DFT results

C_i diffusion in diniobium nitride (Nb2N) (P-31m) (at the energy minimum C displaces one N atom and sits on its lattice site) was studied in r²SCAN (remark: not checked against measurements; the lowest interstitial has a host atom off its site, which may take a high barrier to reach; in the undisturbed crystal it would dissolve less, bind to vacancies more strongly and perhaps move faster; reaching this path from the most stable site may cost more), where its migration barrier for 3D diffusion without ZPE correction equals 3.46 eV and its activation barrier for 3D migration including zero-point vibrational energy equals 3.41 eV.
B_i diffusion in hafnium carbide (HfC) (Fm-3m) was studied in r²SCAN (remark: not checked against measurements), where its migration barrier for 3D diffusion without ZPE correction equals 0.62 eV and its activation barrier for 3D migration including zero-point vibrational energy equals 0.62 eV.
Within r2SCAN on rescaled RPBE geometries, S migration by the interstitial mechanism in Ni (Fm-3m) (ferromagnetic) (remark: not checked against measurements; this functional tends to overestimate metals' moments) is found to have a migration barrier for 3D diffusion without ZPE correction of 1.06 eV and a migration energy Em for three-dimensional diffusion including RPBE ZPE of 1.04 eV.
Within PBEsol on rescaled r2SCAN geometries, N_i diffusion in vanadium aluminum carbide (V2AlC) (P63/mmc) (remark: not checked against measurements) is found to have a migration barrier for 3D diffusion without ZPE correction of 3.73 eV and a ZPE-corrected 3D migration barrier (ZPE from r2SCAN) of 3.73 eV.
Br migration by the interstitial mechanism in VSi2 (P6222) (at rest Br takes a site of Si and pushes that atom out) was studied in PBEsol on rescaled r2SCAN geometries (remark: not checked against measurements; the lowest interstitial has a host atom off its site, which may take a high barrier to reach; in the undisturbed crystal it would dissolve less, bind to vacancies much more strongly and perhaps move faster; the small cell strains the saddle, raising its energy), where its migration barrier for 3D diffusion without ZPE correction equals 1.61 eV and its ZPE-corrected 3D migration barrier (ZPE from r2SCAN) equals 1.61 eV.
Within PBEsol on rescaled r2SCAN geometries, Ar_i diffusion in aluminum (Al) (Fm-3m) (at the energy minimum Ar displaces one Al atom and sits on its lattice site) (remark: not checked against measurements; the small cell strains the interstitial, raising its energy; the small cell strains the saddle, raising its energy; reaching this path from the most stable site may cost more) is found to have a migration barrier for 3D diffusion without ZPE correction of 0.64 eV and a ZPE-corrected 3D migration barrier (ZPE from r2SCAN) of 0.63 eV.
Within RPBE on rescaled r2SCAN geometries, C_i diffusion in ditantalum nitride (Ta2N) (P-31m) (at the energy minimum C displaces one N atom and sits on its lattice site) (remark: not checked against measurements; the lowest interstitial has a host atom off its site, which may take a high barrier to reach; in the undisturbed crystal it would dissolve less, bind to vacancies more strongly and perhaps move faster; reaching this path from the most stable site may cost more) is found to have a migration barrier for 3D diffusion without ZPE correction of 3.57 eV and a ZPE-corrected 3D migration barrier (ZPE from r2SCAN) of 3.53 eV.